First-principles data

Calculations on PbAuF5 (lead gold fluoride) in P-1 with MVS yield a calculated minimum direct band gap of 0.696 eV.